[MS2] NbPtCuAl [F-43m] (remark: doubtful: it includes the strain energy of another functional's geometry): formation energy from the elements = -0.45 eV/atom
[vdW-DF3-opt2] Sr2PtPd3 [R-3m]: formation energy from the elements = -0.73 eV/atom
[MACE-MPA-0 (machine-learned potential)] MgCu2SnTeSe3 [Cm]: formation energy from the elements = -0.47 eV/atom
[DFT-HSE06] Be3ZnSeTe3 [R3m] (remark: doubtful: it includes the strain energy of another functional's geometry): formation energy from the elements = -0.56 eV/atom
[DFT-r2SCAN] Nb2Co3Rh3 [Fmmm]: formation energy from the elements = -0.25 eV/atom
[DFT-PBEsol] In3GaAl2P6 [P3m1]: formation energy from the elements = -0.33 eV/atom
[DFT-HSE06] Sc6AlGaN2 [Fm-3m]: formation energy from the elements = -1.22 eV/atom
[MS-PBEl] Ag3CuAu2Sn2 [Amm2] (remark: doubtful: it includes the strain energy of another functional's geometry): formation energy from the elements = -0.05 eV/atom
[DFT-PBEsol] GaAl3N2Bi2 [Cmm2]: formation energy from the elements = -0.25 eV/atom
[DFT-PBEsol] Mg3Ge2CN6 [C2/m] (remark: doubtful: it relaxed to a cell whose proportions differ from the given one's by over 8%): formation energy from the elements = -0.21 eV/atom
[DFT-HSE06] Gd5ScTeO12 [P1]: formation energy from the elements = -3.13 eV/atom
[rev-vdW-DF2] W2Cr3Mo [Amm2] (remark: doubtful: it includes the strain energy of another functional's geometry): formation energy from the elements = 0.08 eV/atom
[MACE-MPA-0 (machine-learned potential)] Pb2HgZnS4 [P3m1]: formation energy from the elements = -0.37 eV/atom
[PET-OMat-S (machine-learned potential)] Mg4ZnCdAs4 [Cm]: formation energy from the elements = -0.38 eV/atom
[DFT-HSE06] LaYRhNi [Amm2] (remark: doubtful: it includes the strain energy of another functional's geometry): formation energy from the elements = -0.64 eV/atom
[AM05] SrRuIrSi2 [I-4m2]: formation energy from the elements = -0.79 eV/atom
[r2SCAN-L] CuAu2Zn [P4mm] (remark: doubtful: it includes the strain energy of another functional's geometry): formation energy from the elements = -0.08 eV/atom
[DFT-r2SCAN] Ti6RuTe2 [P-62m]: formation energy from the elements = -0.49 eV/atom
[DFT-r2SCAN] Ta3Au2 [I4/mmm]: formation energy from the elements = -0.17 eV/atom
[DFT-HSE06] CdZn3TeSe3 [Pm]: formation energy from the elements = -0.76 eV/atom
[DFT (LDA)] MoCo4Rh2Ga [P4/mmm] (remark: doubtful: it includes the strain energy of another functional's geometry): formation energy from the elements = -0.17 eV/atom
[DFT (LDA)] Ag3BiS4 [I-42m]: formation energy from the elements = -0.10 eV/atom
[DFT-r2SCAN] SrCu2Te2 [I4/mmm]: formation energy from the elements = -0.73 eV/atom
[MACE-MPA-0 (machine-learned potential)] Pd2GeSi [Fm-3m]: formation energy from the elements = -0.25 eV/atom
[r2SCAN+D4+SOC] AuCu2PSe4 [I-42m]: formation energy from the elements = -0.11 eV/atom
[SevenNet-0 (machine-learned potential)] TiPdNi2Ge2 [P4mm]: formation energy from the elements = -0.57 eV/atom
[DFT-HSE06] In2Ga2P3Sb [R3m] (remark: doubtful: it includes the strain energy of another functional's geometry): formation energy from the elements = -0.31 eV/atom
[MACE-MPA-0 (machine-learned potential)] Ba2CdAl2O6 [C2/m]: formation energy from the elements = -2.47 eV/atom
[DFT-PBEsol] ZnSnBi2 [I-42d]: formation energy from the elements = 0.11 eV/atom
[GAM] Al2Cu2S2TeSe [Cm]: formation energy from the elements = -0.04 eV/atom
[r2SCAN+rVV10] Li2ZnGeTe4 [I-4] (remark: doubtful: it includes the strain energy of another functional's geometry): formation energy from the elements = -0.60 eV/atom
[MACE-MPA-0 (machine-learned potential)] trilithium niobate [I4/mmm]: formation energy from the elements = -2.45 eV/atom